According to r2SCAN, InTaF$_{6}$ (#166) has a mean Bader charge (In) of 1.00 e, a mean Bader charge (Ta) of 3.28 e and a mean Bader charge (F) of -0.71 e.
At the r2SCAN level, Hf3ZrN (Cm) shows a mean Bader charge (Hf) of 0.51 e, a mean Bader charge (Zr) of 0.44 e and a mean Bader charge (N) of -1.98 e.
At the r2SCAN level, Ca$_{5}$Cu$_{4}$ (#14) shows a mean Bader charge (Ca) of 1.28 e and a mean Bader charge (Cu) of -1.60 e.
According to r2SCAN, ZnSbF$_{5}$ (#9) has a mean Bader charge (Zn) of 1.52 e, a mean Bader charge (Sb) of 2.26 e and a mean Bader charge (F) of -0.76 e.
According to r2SCAN+rVV10, CmBr2 (P63/mmc) has a mean Bader charge (Cm) of 1.36 e and a mean Bader charge (Br) of -0.68 e.
According to r2SCAN+rVV10, Tl$_{2}$Pb$_{3}$HgCl$_{8}$ (#160) has a mean Bader charge (Tl) of 0.77 e, a mean Bader charge (Pb) of 1.32 e, a mean Bader charge (Hg) of 0.02 e and a mean Bader charge (Cl) of -0.69 e.
According to r2SCAN, CoRh$_{4}$CuGa$_{2}$ (#123) has a mean Bader charge (Co) of 0.52 e, a mean Bader charge (Rh) of -0.50 e, a mean Bader charge (Cu) of 0.22 e and a mean Bader charge (Ga) of 0.62 e.
At the r2SCAN level, HfMo$_{2}$ (#139) shows a mean Bader charge (Hf) of 1.09 e and a mean Bader charge (Mo) of -0.54 e.
According to r2SCAN+rVV10, Cs$_{2}$LiPS$_{4}$ (#70) has a mean Bader charge (Cs) of 0.83 e, a mean Bader charge (Li) of 0.87 e, a mean Bader charge (P) of 1.56 e and a mean Bader charge (S) of -1.03 e.
At the r2SCAN level, SrPd$_{2}$Si (#63) shows a mean Bader charge (Sr) of 1.40 e, a mean Bader charge (Pd) of -0.92 e and a mean Bader charge (Si) of 0.44 e.
At the r2SCAN level, ordered Ba$_{0.25}$Ca$_{0.75}$Al$_{2}$ (#160) shows a mean Bader charge (Ba) of 0.89 e, a mean Bader charge (Ca) of 1.28 e and a mean Bader charge (Al) of -0.59 e.
At the r2SCAN+rVV10 level, CuGeSe$_{3}$ (#12) shows a mean Bader charge (Cu) of 0.52 e, a mean Bader charge (Ge) of 0.95 e and a mean Bader charge (Se) of -0.49 e.
According to r2SCAN+rVV10, Ba2GaTiS5 (Cmc21) has a mean Bader charge (Ba) of 1.48 e, a mean Bader charge (Ga) of 1.29 e, a mean Bader charge (Ti) of 1.70 e and a mean Bader charge (S) of -1.19 e.
At the r2SCAN level, La2CuIn (P4/mmm) shows a mean Bader charge (La) of 1.17 e, a mean Bader charge (Cu) of -1.22 e and a mean Bader charge (In) of -1.13 e.
At the r2SCAN+rVV10 level, K$_{3}$LiMg$_{2}$Cl$_{8}$ (#164) shows a mean Bader charge (K) of 0.89 e, a mean Bader charge (Li) of 0.92 e, a mean Bader charge (Mg) of 1.72 e and a mean Bader charge (Cl) of -0.88 e.
At the r2SCAN+rVV10 level, La$_{4}$Sb$_{2}$N$_{2}$S (#12) shows a mean Bader charge (La) of 1.75 e, a mean Bader charge (Sb) of -1.16 e, a mean Bader charge (N) of -1.67 e and a mean Bader charge (S) of -1.37 e.
According to r2SCAN, ScZrMnNi$_{3}$ (#160) has a mean Bader charge (Sc) of 1.48 e, a mean Bader charge (Zr) of 1.35 e, a mean Bader charge (Mn) of -0.09 e and a mean Bader charge (Ni) of -0.91 e.
At the r2SCAN level, CaIr2Ge4 (Pnma) shows a mean Bader charge (Ca) of 1.36 e, a mean Bader charge (Ir) of -1.16 e and a mean Bader charge (Ge) of 0.24 e.
At the r2SCAN+rVV10 level, K$_{3}$FeAs$_{2}$ (#72) shows a mean Bader charge (K) of 0.73 e, a mean Bader charge (Fe) of 0.68 e and a mean Bader charge (As) of -1.44 e.
According to r2SCAN, L12 Fe$_{3}$Ge has a mean Bader charge (Fe) of 0.16 e and a mean Bader charge (Ge) of -0.49 e.
According to r2SCAN, Ca$_{3}$Ac$_{2}$Sb$_{3}$O$_{14}$ (#12) has a mean Bader charge (Ca) of 1.62 e, a mean Bader charge (Ac) of 2.31 e, a mean Bader charge (Sb) of 3.07 e and a mean Bader charge (O) of -1.33 e.
According to r2SCAN, AgCu$_{2}$SiSe$_{4}$ (#121) has a mean Bader charge (Ag) of 0.36 e, a mean Bader charge (Cu) of 0.48 e, a mean Bader charge (Si) of 2.10 e and a mean Bader charge (Se) of -0.85 e.
At the r2SCAN level, YZrRh$_{2}$ (#123) shows a mean Bader charge (Y) of 1.61 e, a mean Bader charge (Zr) of 1.56 e and a mean Bader charge (Rh) of -1.59 e.
At the r2SCAN level, Ra$_{3}$Mo$_{2}$O$_{6}$N$_{2}$ (#166) shows a mean Bader charge (Ra) of 1.66 e, a mean Bader charge (Mo) of 2.43 e, a mean Bader charge (O) of -1.22 e and a mean Bader charge (N) of -1.26 e.